Relaxed structures from a DFT study of these cases:
- a Si vacancy with added 2 H near the interface of SiO2 on the polar faces of 4H-SiC
- a Si vacancy near the interface of SiO2 on the polar faces of 4H-SiC

They can include metastable forms and reference structures, such as a clean host or a free molecule. Learned potentials proposed many of the starting structures, and made any amorphous part.

A periodic cell (C91H10O63Si119, charge +4), relaxed in r2SCAN:
283
Lattice="11.0972 0 0 -0.4268 11.089 0 -0.8096 0.6209 25.9901" pbc="T T T"
C 4.06 4.633 0.506
C 4.924 1.633 0.647
C 3.162 7.623 0.615
C 7.952 1.037 0.734
C 0.967 5.299 0.722
C 6.154 6.863 0.698
C 8.276 9.022 0.708
C 10.845 0.11 0.756
C 1.882 2.381 0.757
C 10.007 3.047 0.776
C 7.027 3.888 0.777
C 9.178 6.062 0.813
C 0.178 8.287 0.801
C 5.296 9.814 0.783
C 2.311 10.558 0.752
Si 3.62 2.898 1.227
Si 2.749 5.852 1.156
Si 6.589 2.174 1.34
Si 5.736 5.13 1.288
Si 7.85 7.317 1.347
Si 4.87 8.083 1.321
Si 1.89 8.817 1.33
Si 7.027 10.318 1.26
Si 1.454 0.66 1.368
Si 0.599 3.576 1.371
Si 8.732 4.313 1.382
Si -0.23 6.583 1.426
Si 9.981 9.497 1.371
Si 4.026 11.041 1.353
Si 9.627 1.362 1.485
C 2.746 5.845 3.124
C 6.589 2.152 3.237
C 3.615 2.9 3.165
C 5.725 5.112 3.199
C 7.871 7.318 3.239
C 4.872 8.072 3.216
C 1.9 8.806 3.23
C 7.029 10.311 3.192
C 4.028 11.037 3.242
C 1.462 0.669 3.26
C 9.597 1.388 3.329
C 0.613 3.611 3.261
C 8.731 4.356 3.265
C -0.226 6.572 3.289
C 9.997 9.522 3.261
Si 6.166 0.43 3.847
Si 3.178 1.182 3.842
Si 5.305 3.388 3.832
Si 2.335 4.129 3.807
Si 7.434 5.593 3.845
Si 4.443 6.341 3.81
Si 1.493 7.073 3.837
Si 6.587 8.571 3.822
Si 0.205 1.898 3.908
Si 8.293 2.632 3.878
Si 10.44 4.844 3.88
Si 9.578 7.805 3.877
Si 3.601 9.308 3.85
Si 0.615 10.028 3.868
Si 8.722 10.751 3.885
C 2.337 4.132 5.739
C 4.449 6.345 5.734
C 6.587 8.567 5.741
C 6.166 0.421 5.758
C 3.177 1.18 5.762
C 0.194 1.903 5.8
C 8.293 2.634 5.775
C 5.309 3.385 5.752
C 10.438 4.853 5.776
C 7.439 5.597 5.755
C 1.49 7.077 5.751
C 9.582 7.81 5.778
C 3.603 9.307 5.763
C 0.618 10.034 5.781
C 8.721 10.758 5.783
Si 5.725 5.115 6.348
Si 7.862 7.329 6.345
Si 4.88 8.069 6.349
Si 1.475 0.676 6.387
Si 9.574 1.399 6.372
Si 6.583 2.142 6.363
Si 3.606 2.901 6.371
Si 0.636 3.635 6.37
Si 8.725 4.362 6.359
Si 2.758 5.849 6.37
Si -0.217 6.581 6.356
Si 1.904 8.802 6.373
Si 10.007 9.535 6.384
Si 7.013 10.282 6.374
Si 4.029 11.034 6.367
C 1.47 0.682 8.302
C 9.57 1.396 8.271
C 6.58 2.135 8.273
C 3.607 2.901 8.295
C 0.642 3.64 8.275
C 8.73 4.36 8.265
C 5.724 5.121 8.263
C 2.757 5.854 8.3
C -0.211 6.589 8.259
C 7.864 7.334 8.255
C 4.884 8.072 8.274
C 1.904 8.806 8.292
C 10.006 9.54 8.3
C 7.012 10.285 8.296
C 4.024 11.036 8.286
Si 10.04 3.109 8.842
Si 6.991 3.866 8.832
Si 9.172 6.11 8.808
Si 7.868 0.922 8.904
Si 4.876 1.67 8.915
Si 1.906 2.413 8.916
Si 4.029 4.621 8.913
Si 1.053 5.357 8.91
Si 6.162 6.841 8.866
Si 3.187 7.578 8.905
Si 0.197 8.306 8.889
Si 8.291 9.051 8.881
Si 5.297 9.8 8.879
Si 2.32 10.537 8.895
Si -0.67 11.275 8.897
C 10.054 3.093 10.726
C 6.984 3.863 10.709
C 9.178 6.111 10.686
C 6.174 6.853 10.828
C 0.19 8.305 10.814
C 8.281 9.04 10.841
C 5.283 9.816 10.799
C 2.309 10.545 10.808
C -0.681 11.278 10.82
C 7.863 0.916 10.867
C 4.872 1.681 10.87
C 1.903 2.424 10.85
C 4.038 4.633 10.856
C 1.057 5.363 10.864
C 3.202 7.594 10.855
Si 8.738 4.342 11.096
Si 7.904 7.283 11.285
Si 1.456 0.694 11.405
Si 9.578 1.427 11.444
Si 6.592 2.179 11.441
Si 5.768 5.108 11.387
Si -0.25 6.578 11.405
Si 4.912 8.116 11.419
Si 1.893 8.824 11.404
Si 10.01 9.548 11.378
Si 6.967 10.269 11.407
Si 3.999 11.041 11.422
Si 3.592 2.923 11.498
Si 0.604 3.633 11.461
Si 2.776 5.872 11.476
C 8.764 4.315 12.834
O 8.081 7.077 13.134
C 1.439 0.691 13.285
C 5.848 5.157 13.295
C 1.869 8.827 13.319
C 9.954 9.544 13.278
C 6.607 2.205 13.409
C 0.57 3.646 13.442
C 2.827 5.932 13.412
C -0.299 6.556 13.379
C 6.881 10.172 13.366
C 3.983 11.049 13.366
C 9.549 1.441 13.483
C 3.576 2.956 13.504
C 5.047 8.235 13.461
Si 7.658 5.362 13.786
Si 9.534 7.806 13.848
Si 8.345 2.875 13.905
Si 10.21 4.788 13.884
Si 1.433 7.105 13.941
Si 3.542 9.329 13.92
Si 0.58 10.071 13.91
Si 8.664 10.773 13.928
Si 6.082 0.501 13.977
Si 3.122 1.181 13.962
Si 0.212 1.894 14.023
Si 5.336 3.459 14.002
Si 4.623 6.395 13.987
C 6.277 8.96 13.971
Si 2.261 4.238 14.079
O 6.766 8.505 15.135
C 8.719 4.472 15.178
H 1.264 7.247 15.387
O 8.621 10.373 15.548
O 5.995 0.387 15.585
O 2.972 0.87 15.599
O 5.517 3.687 15.623
O 4.839 6.253 15.607
O 0.577 10.215 15.571
O 0.457 1.698 15.687
O 1.993 4.511 15.693
Si 8.378 8.774 15.682
O 3.332 9.206 15.749
H 3.236 10.156 16.009
Si 1.496 0.55 16.256
H 8.665 4.527 16.263
Si 5.211 4.975 16.564
Si 2.399 5.126 17.143
O 2.426 6.77 17.091
Si 6.242 0.696 17.153
H 10.431 1.698 17.208
O 7.452 1.742 17.277
Si 3.052 8.222 17.271
O 3.902 4.639 17.437
O 8.738 8.707 17.372
H 9.007 9.625 17.604
O 6.319 5.334 17.671
O 1.68 0.438 17.843
O 4.892 1.304 17.8
O 4.553 8.189 17.789
O 6.199 10.311 17.767
O 9.948 1.295 17.942
O 2.07 9.141 18.111
Si 8.594 2.05 18.398
O 1.515 4.582 18.364
O 8.804 3.664 18.469
O 9 6.361 18.6
Si 5.622 9.066 18.638
Si 8.393 7.806 18.892
O 6.811 8 18.931
Si 1.501 10.396 19.012
Si 4.597 2.173 19.166
O 3.05 2.612 19.238
O 5.59 3.418 19.287
Si 5.95 4.986 19.267
Si 8.787 4.952 19.456
Si 1.926 3.681 19.688
O 0.068 10.114 19.656
O 8.097 1.377 19.771
H 4.902 5.848 19.801
O 9.114 8.662 19.987
O 4.927 9.604 19.951
O 7.323 5.167 20.104
O 0.588 2.92 20.188
O 2.563 10.67 20.195
O 4.994 1.182 20.359
O 9.901 4.808 20.583
Si 4.113 10.773 20.731
Si 10.091 9.7 20.799
O 2.473 4.627 20.895
Si 8.631 1.136 21.295
Si -0.456 3.533 21.295
O 9.179 10.922 21.291
O 9.534 2.431 21.659
O 1.042 6.65 21.74
O -0.284 8.936 21.995
O 7.333 0.937 22.232
Si 1.672 5.222 22.199
O 4.574 10.61 22.252
O 0.448 4.157 22.491
Si 0.187 7.587 22.753
Si 5.629 11.517 23.126
O 9.953 6.759 23.185
O 2.533 5.517 23.523
O 5.185 1.558 23.823
O 1.138 7.932 24.011
O 8.827 4.447 24.086
O 4.109 3.701 24.217
O 9.737 2.016 24.291
O 5.085 5.99 24.31
O 3.933 8.181 24.258
O 6.673 8.252 24.268
O 2.384 10.122 24.321
O 8.713 10.357 24.324
O -0.007 11.233 24.316
O 2.602 1.593 24.364
O 6.175 10.667 24.357
Si 9.574 5.863 24.477
Si 3.689 5.175 24.618
Si 4.055 2.209 24.755
Si 5.319 7.515 24.816
Si 2.439 8.565 24.753
Si 7.327 9.657 24.85
Si 1.49 11.321 24.897
Si 9.627 11.618 24.88
Si 8.785 3.112 25.038
O 7.428 2.138 25.325
O -0.1 5.673 25.279
O 8.533 6.757 25.351
H 0.992 3.013 25.651
H 6.251 4.498 25.672
H -0.653 8.862 25.695
H 4.447 10.445 25.68

A periodic cell (C91H10O63Si119, charge +3, net moment 1 μB), relaxed in r2SCAN:
283
Lattice="11.0972 0 0 -0.4268 11.089 0 -0.8096 0.6209 25.9901" pbc="T T T"
C 4.044 4.617 0.501
C 4.914 1.623 0.648
C 3.136 7.597 0.578
C 10.84 0.089 0.749
C 7.949 1.015 0.732
C 0.958 5.279 0.719
C 6.139 6.843 0.679
C 8.263 9.005 0.69
C 2.304 10.539 0.748
C 1.876 2.361 0.755
C 10.005 3.026 0.774
C 7.022 3.868 0.766
C 9.168 6.043 0.803
C 0.167 8.266 0.791
C 5.289 9.797 0.77
Si 3.612 2.882 1.233
Si 2.737 5.833 1.157
Si 6.585 2.155 1.337
Si 5.727 5.11 1.278
Si 7.838 7.298 1.334
Si 4.853 8.063 1.3
Si 1.88 8.795 1.321
Si 7.02 10.297 1.26
Si 1.449 0.639 1.368
Si 0.596 3.556 1.372
Si 8.727 4.293 1.377
Si -0.238 6.563 1.423
Si 9.971 9.477 1.363
Si 4.02 11.023 1.351
Si 9.623 1.34 1.486
C 2.746 5.824 3.119
C 6.591 2.129 3.231
C 3.615 2.88 3.164
C 5.725 5.091 3.188
C 7.87 7.296 3.225
C 4.868 8.05 3.198
C 1.901 8.783 3.22
C 7.029 10.288 3.186
C 4.03 11.016 3.236
C 1.464 0.647 3.256
C 9.6 1.365 3.326
C 0.616 3.589 3.258
C 8.733 4.333 3.257
C -0.226 6.55 3.283
C 9.996 9.5 3.252
Si 6.168 0.407 3.849
Si 3.181 1.159 3.846
Si 5.308 3.367 3.832
Si 2.338 4.108 3.811
Si 7.436 5.571 3.84
Si 4.446 6.321 3.807
Si 1.495 7.052 3.836
Si 6.585 8.548 3.817
Si 3.602 9.286 3.848
Si 0.208 1.874 3.91
Si 8.296 2.609 3.878
Si 10.443 4.822 3.879
Si 9.578 7.783 3.873
Si 0.617 10.004 3.866
Si 8.723 10.728 3.886
C 5.32 3.361 5.747
C 2.349 4.109 5.737
C 7.449 5.573 5.746
C 4.461 6.323 5.726
C 1.502 7.055 5.745
C 6.595 8.543 5.733
C 6.175 0.396 5.755
C 3.187 1.155 5.761
C 0.205 1.877 5.797
C 8.302 2.607 5.77
C 10.449 4.828 5.77
C 9.591 7.786 5.769
C 3.613 9.284 5.758
C 0.628 10.008 5.777
C 8.73 10.732 5.779
Si 7.872 7.305 6.346
Si 1.487 0.649 6.394
Si 9.584 1.372 6.377
Si 6.593 2.116 6.369
Si 3.619 2.876 6.377
Si 0.648 3.609 6.371
Si 8.735 4.335 6.357
Si 5.737 5.092 6.35
Si 2.772 5.828 6.373
Si -0.204 6.558 6.355
Si 4.891 8.047 6.356
Si 1.917 8.778 6.38
Si 10.017 9.51 6.386
Si 7.021 10.256 6.381
Si 4.04 11.008 6.377
C -0.187 6.562 8.249
C 7.882 7.308 8.246
C 1.489 0.654 8.303
C 9.587 1.366 8.269
C 6.596 2.108 8.272
C 3.628 2.874 8.296
C 0.662 3.611 8.268
C 8.747 4.328 8.254
C 5.744 5.096 8.256
C 2.781 5.832 8.294
C 4.903 8.049 8.272
C 1.926 8.781 8.294
C 10.025 9.514 8.295
C 7.027 10.259 8.297
C 4.043 11.008 8.291
Si 10.062 3.078 8.841
Si 7.007 3.839 8.834
Si 9.193 6.08 8.794
Si 7.884 0.895 8.917
Si 4.895 1.639 8.933
Si 1.927 2.384 8.922
Si 4.051 4.596 8.918
Si 1.081 5.327 8.904
Si 6.178 6.817 8.874
Si 3.214 7.556 8.925
Si 0.219 8.283 8.892
Si 8.31 9.026 8.887
Si 5.315 9.772 8.907
Si 2.343 10.511 8.915
Si -0.651 11.246 8.904
C 10.084 3.058 10.72
C 7.007 3.834 10.705
C 9.209 6.073 10.659
C 1.099 5.324 10.843
C 6.199 6.827 10.816
C 0.22 8.279 10.809
C 8.308 9.011 10.832
C 5.31 9.788 10.819
C 2.337 10.52 10.822
C -0.656 11.249 10.825
C 7.885 0.892 10.867
C 4.895 1.648 10.884
C 1.933 2.393 10.852
C 4.069 4.608 10.85
C 3.241 7.573 10.867
Si 8.765 4.308 11.082
Si 7.929 7.249 11.256
Si 1.484 0.665 11.423
Si 5.798 5.088 11.39
Si -0.207 6.534 11.365
Si 1.928 8.798 11.431
Si 10.033 9.521 11.386
Si 6.995 10.243 11.447
Si 9.597 1.393 11.453
Si 6.613 2.151 11.46
Si 3.625 2.902 11.508
Si 0.636 3.6 11.457
Si 2.814 5.853 11.482
Si 4.959 8.094 11.501
Si 4.026 11.005 11.48
C 8.795 4.269 12.817
O 8.144 7.031 13.048
C 1.459 0.667 13.303
C 5.881 5.141 13.297
C -0.24 6.498 13.311
C 1.902 8.806 13.321
C 9.973 9.498 13.307
C 6.622 2.194 13.427
C 0.603 3.609 13.442
C 2.868 5.913 13.413
C 6.909 10.21 13.36
C 4.004 11.016 13.42
C 9.571 1.397 13.488
C 3.61 2.949 13.498
C 5.111 8.209 13.52
Si 9.607 7.736 13.675
Si 10.245 4.75 13.849
Si 7.69 5.319 13.762
Si 8.367 2.833 13.893
Si 1.472 7.089 13.922
Si 0.622 10.029 13.919
Si 8.646 10.718 13.941
Si 6.127 0.46 13.994
Si 3.156 1.173 13.977
Si 0.216 1.859 14.026
Si 5.369 3.453 14.015
Si 4.676 6.413 13.993
Si 2.294 4.226 14.073
C 6.396 8.94 14.09
Si 3.581 9.273 14.078
C 8.756 4.446 15.155
O 8.933 7.688 15.248
H 1.223 7.179 15.363
O 8.428 10.273 15.537
O 6.065 0.376 15.621
O 2.937 1.052 15.611
O 5.556 3.705 15.644
O 4.919 6.264 15.618
O 0.633 10.209 15.572
O 0.361 1.641 15.726
O 1.993 4.527 15.681
Si 7.598 8.873 15.656
O 3.314 9.008 15.692
H 9.374 7.32 16.029
Si 1.53 0.547 16.237
H 8.698 4.526 16.239
Si 5.22 4.988 16.585
H -0.584 1.817 17.086
Si 2.399 5.199 17.11
O 2.406 6.819 17.109
Si 6.235 0.716 17.176
O 7.59 1.652 17.244
Si 3.063 8.309 17.152
O 7.691 8.361 17.166
O 3.883 4.656 17.424
O 4.971 1.553 17.732
O 1.63 0.505 17.837
O 6.266 5.358 17.755
O 4.534 8.194 17.802
O 10.13 1.804 18.022
O 6.014 10.406 17.978
O 2.111 9.208 18.113
O 1.489 4.62 18.316
Si 8.489 2.226 18.427
O 8.599 3.818 18.513
H -0.293 2.145 18.683
O 8.803 6.488 18.652
Si 8.063 7.939 18.717
Si 5.454 9.083 18.778
Si 1.483 10.434 18.979
Si 4.565 2.251 19.149
O 2.992 2.621 19.211
Si 5.83 5.09 19.347
O 5.485 3.521 19.443
O 6.596 8.086 19.363
Si 8.623 5.118 19.52
O 9.028 8.902 19.534
Si 1.893 3.722 19.622
O 0.043 10.217 19.626
O 8.132 1.444 19.757
H 4.759 5.957 19.817
O 0.473 2.984 20.045
O 4.621 9.568 20.033
O 7.185 5.266 20.227
O 2.425 10.837 20.235
O 4.976 1.186 20.273
O 9.79 4.849 20.585
Si 9.969 9.691 20.594
Si 3.974 10.848 20.747
O 2.428 4.605 20.872
O 9.106 10.898 21.244
Si 8.611 1.133 21.295
Si -0.53 3.58 21.25
O 9.538 2.421 21.645
O 1.002 6.632 21.685
O -0.5 8.798 21.771
O 7.296 0.973 22.206
Si 1.642 5.226 22.171
O 4.466 10.745 22.269
O 0.423 4.143 22.427
Si 0.106 7.585 22.651
Si 5.597 11.557 23.121
O 9.929 6.715 23.163
O 2.489 5.53 23.504
O 5.229 1.613 23.882
O 1.076 8.01 23.883
O 8.834 4.419 24.084
O 4.02 3.691 24.195
O 3.892 8.137 24.228
O 9.75 1.996 24.28
O 5.055 5.963 24.296
O 6.644 8.235 24.257
O 2.394 10.112 24.322
O 8.695 10.347 24.311
O 6.155 10.645 24.302
O -0.012 11.197 24.313
O 2.602 1.563 24.355
Si 9.569 5.844 24.472
Si 3.646 5.172 24.607
Si 2.393 8.542 24.701
Si 4.035 2.211 24.765
Si 5.289 7.493 24.797
Si 7.303 9.645 24.828
Si 1.486 11.298 24.896
Si 9.623 11.595 24.874
Si 8.796 3.085 25.039
O 7.452 2.099 25.324
O -0.099 5.678 25.269
O 8.522 6.733 25.34
H 0.991 2.993 25.649
H 6.247 4.477 25.66
H -0.663 8.838 25.685
H 4.443 10.435 25.668

A periodic cell (C91H10O63Si119, charge +3, net moment 1 μB), relaxed in r2SCAN:
283
Lattice="11.0972 0 0 -0.4268 11.089 0 -0.8096 0.6209 25.9901" pbc="T T T"
C 4.063 4.633 0.508
C 4.936 1.635 0.645
C 3.153 7.622 0.589
C 7.963 1.039 0.739
C 0.971 5.302 0.726
C 6.153 6.865 0.689
C 8.277 9.028 0.699
C 10.855 0.113 0.76
C 1.891 2.383 0.764
C 10.016 3.049 0.783
C 7.037 3.892 0.778
C 9.183 6.068 0.816
C 0.182 8.29 0.801
C 5.304 9.817 0.78
C 2.319 10.563 0.757
Si 3.631 2.899 1.233
Si 2.754 5.854 1.158
Si 6.6 2.177 1.344
Si 5.742 5.132 1.287
Si 7.852 7.322 1.343
Si 4.869 8.085 1.309
Si 1.896 8.819 1.329
Si 7.035 10.321 1.266
Si 1.463 0.663 1.377
Si 0.609 3.579 1.377
Si 8.742 4.318 1.387
Si -0.223 6.587 1.432
Si 9.985 9.501 1.371
Si 4.037 11.044 1.357
Si 9.638 1.364 1.492
C 2.763 5.849 3.125
C 6.606 2.155 3.241
C 3.633 2.903 3.17
C 5.741 5.116 3.199
C 7.885 7.323 3.236
C 4.884 8.075 3.21
C 1.917 8.809 3.23
C 7.045 10.315 3.196
C 4.046 11.041 3.246
C 1.48 0.672 3.266
C 9.614 1.391 3.335
C 0.631 3.614 3.266
C 8.748 4.359 3.268
C -0.21 6.576 3.293
C 10.011 9.525 3.262
Si 5.324 3.392 3.84
Si 2.355 4.133 3.815
Si 7.451 5.598 3.849
Si 4.462 6.346 3.815
Si 1.512 7.077 3.843
Si 6.601 8.575 3.826
Si 6.184 0.433 3.857
Si 3.198 1.184 3.853
Si 0.223 1.901 3.917
Si 8.312 2.635 3.885
Si 10.459 4.848 3.887
Si 9.594 7.808 3.882
Si 3.619 9.311 3.856
Si 0.633 10.03 3.874
Si 8.739 10.754 3.894
C 2.366 4.137 5.745
C 4.478 6.352 5.738
C 6.611 8.572 5.745
C 6.192 0.425 5.766
C 3.205 1.183 5.771
C 0.221 1.906 5.806
C 8.318 2.636 5.78
C 5.337 3.39 5.758
C 10.465 4.857 5.78
C 7.465 5.602 5.757
C 1.519 7.082 5.755
C 9.607 7.814 5.78
C 3.63 9.312 5.769
C 0.644 10.036 5.787
C 8.746 10.761 5.789
Si 1.504 0.678 6.4
Si 9.6 1.402 6.384
Si 6.61 2.146 6.378
Si 3.636 2.905 6.384
Si 0.665 3.639 6.378
Si 8.751 4.364 6.366
Si 5.754 5.12 6.359
Si 2.789 5.856 6.38
Si -0.187 6.587 6.364
Si 7.888 7.334 6.356
Si 4.908 8.076 6.366
Si 1.933 8.806 6.388
Si 10.033 9.538 6.395
Si 7.039 10.285 6.391
Si 4.059 11.036 6.386
C 1.507 0.685 8.309
C 9.604 1.399 8.279
C 6.614 2.139 8.286
C 3.645 2.905 8.306
C 0.679 3.645 8.276
C 8.762 4.36 8.265
C 5.761 5.127 8.269
C 2.799 5.863 8.306
C -0.17 6.595 8.259
C 7.899 7.339 8.259
C 4.922 8.08 8.287
C 1.943 8.81 8.304
C 10.041 9.545 8.305
C 7.046 10.29 8.31
C 4.064 11.038 8.303
Si 10.078 3.113 8.848
Si 7.024 3.871 8.847
Si 9.211 6.112 8.806
Si 7.902 0.926 8.927
Si 4.913 1.67 8.941
Si 1.943 2.416 8.925
Si 4.068 4.628 8.926
Si 1.098 5.363 8.915
Si 6.197 6.848 8.885
Si 3.231 7.588 8.934
Si 0.235 8.315 8.903
Si 8.328 9.057 8.9
Si 5.337 9.803 8.92
Si 2.361 10.541 8.918
Si -0.633 11.278 8.909
C 10.101 3.098 10.727
C 7.021 3.867 10.725
C 9.228 6.107 10.668
C 6.219 6.857 10.833
C 0.236 8.315 10.82
C 8.326 9.041 10.849
C 5.336 9.82 10.844
C 2.357 10.551 10.823
C -0.638 11.284 10.826
C 7.906 0.923 10.884
C 4.912 1.679 10.893
C 1.947 2.43 10.851
C 4.085 4.642 10.866
C 1.116 5.367 10.858
C 3.26 7.607 10.884
Si 8.782 4.346 11.095
Si 7.952 7.276 11.279
Si 1.503 0.699 11.417
Si 5.812 5.121 11.404
Si -0.196 6.576 11.39
Si 1.942 8.835 11.438
Si 10.051 9.559 11.397
Si 9.621 1.434 11.451
Si 6.63 2.18 11.473
Si 3.636 2.931 11.508
Si 0.654 3.641 11.461
Si 2.831 5.888 11.493
Si 4.981 8.124 11.508
Si 7.024 10.273 11.472
Si 4.043 11.036 11.484
C 8.808 4.309 12.829
O 8.148 7.047 13.051
C 1.484 0.705 13.286
C 5.895 5.178 13.341
C -0.239 6.553 13.323
C 1.915 8.845 13.326
C 9.994 9.551 13.313
C 6.64 2.222 13.446
C 0.62 3.66 13.432
C 6.952 10.246 13.415
C 4.024 11.043 13.416
C 9.602 1.456 13.496
C 3.618 2.978 13.494
C 2.89 5.954 13.452
C 5.141 8.251 13.574
Si 7.726 5.378 13.779
Si 9.598 7.789 13.764
Si 8.387 2.885 13.914
Si 10.26 4.801 13.865
Si 1.465 7.135 13.941
Si 0.636 10.078 13.922
Si 8.696 10.79 13.897
Si 6.135 0.487 14.022
Si 3.172 1.197 13.973
Si 0.263 1.909 14.021
Si 5.37 3.47 13.996
Si 4.691 6.461 13.955
Si 2.302 4.251 14.086
Si 3.584 9.311 14.083
C 6.448 8.975 14.154
C 8.775 4.48 15.168
O 8.973 7.802 15.257
H 1.228 7.227 15.377
O 2.976 1.045 15.599
O 5.503 3.707 15.636
O 0.627 10.265 15.571
O 8.455 10.384 15.61
O 5.594 11.46 15.639
O 0.459 1.719 15.686
O 1.992 4.528 15.695
O 5.052 6.312 15.729
Si 7.732 8.774 15.68
O 3.295 9.001 15.693
Si 1.555 0.596 16.247
H 8.74 4.566 16.251
H 4.98 7.105 16.35
H 8.725 10.983 16.385
Si 5.233 4.868 16.689
H 10.328 1.687 17.01
Si 2.342 5.178 17.147
O 2.391 6.803 17.102
Si 2.999 8.31 17.149
Si 6.025 0.693 17.216
O 7.68 8.428 17.23
O 9.592 1.224 17.446
O 7.148 1.831 17.412
O 3.85 4.673 17.444
O 4.649 1.352 17.743
O 4.549 8.1 17.676
O 1.648 0.495 17.839
O 6.279 5.262 17.819
O 5.925 10.368 17.968
O 2.121 9.201 18.139
Si 8.467 2.07 18.309
O 8.804 3.655 18.45
O 1.465 4.604 18.362
O 8.73 6.378 18.65
Si 8.056 7.851 18.743
Si 5.432 9.009 18.739
Si 1.44 10.428 18.988
Si 4.441 2.125 19.164
O 2.911 2.577 19.274
O 6.552 8.002 19.34
O 5.416 3.374 19.354
Si 5.869 4.907 19.419
Si 8.691 4.954 19.46
O 8.99 8.779 19.634
O -0.018 10.147 19.554
O 8.18 1.353 19.709
Si 1.827 3.687 19.684
H 4.852 5.808 19.944
O 4.5 9.444 19.946
O 0.474 2.938 20.159
O 7.26 4.965 20.219
O 4.929 1.079 20.276
O 2.363 10.767 20.279
O 9.831 4.825 20.575
Si 9.958 9.653 20.603
Si 3.934 10.732 20.738
O 2.409 4.59 20.908
Si 8.614 1.102 21.253
Si -0.546 3.544 21.29
O 9.119 10.866 21.262
O 9.478 2.413 21.675
O 1.02 6.623 21.726
O -0.437 8.818 21.784
O 7.28 0.918 22.152
Si 1.619 5.197 22.208
O 4.509 10.606 22.232
O 0.377 4.149 22.488
Si 0.131 7.596 22.669
Si 5.595 11.503 23.074
O 9.935 6.753 23.182
O 2.488 5.484 23.536
O 5.177 1.551 23.803
O 1.099 8.024 23.906
O 8.828 4.45 24.1
O 4.122 3.704 24.217
O 3.91 8.174 24.24
O 9.753 2.023 24.302
O 5.062 5.994 24.298
O 6.661 8.253 24.268
O 2.406 10.146 24.33
O 8.709 10.37 24.326
O 6.168 10.663 24.306
O -0.002 11.227 24.323
O 2.598 1.61 24.373
Si 9.577 5.869 24.48
Si 3.673 5.172 24.614
Si 4.063 2.21 24.75
Si 2.41 8.574 24.711
Si 5.302 7.519 24.805
Si 7.317 9.666 24.835
Si 1.496 11.332 24.903
Si 9.633 11.621 24.882
Si 8.793 3.113 25.045
O 7.437 2.138 25.328
O -0.091 5.696 25.279
O 8.537 6.763 25.355
H 1.003 3.015 25.658
H 6.261 4.501 25.673
H -0.648 8.862 25.695
H 4.46 10.457 25.677
